Calculated properties

| compound | space group | functional | remark | result |
|---|---|---|---|---|
| Sc2Re | C2/m | DFT-r2SCAN | the magnetic order is undecided | largest atomic moment 0.29 μB; magnetisation 0.03 T; size of the spin polarisation at Fermi level 2 %; lead of parallel spins over the best other order 0.0 meV per magnetic atom |
| Ti2Mn3Fe | R-3m | DFT-r2SCAN | - | largest atomic moment 2.17 μB; magnetisation 0.79 T; size of the spin polarisation at Fermi level 52 % |
| NiSi2O5 | Pbcm | r2SCAN+U | - | largest atomic moment 1.70 μB; magnetisation 0.00 T; lead of parallel spins over the best other order -1 meV per magnetic atom |
| BaWO3 | Pm-3m | DFT-r2SCAN | - | largest atomic moment 0.59 μB; magnetisation 0.00 T; size of the spin polarisation at Fermi level 0.00 %; lead of parallel spins over the best other order -23 meV per magnetic atom |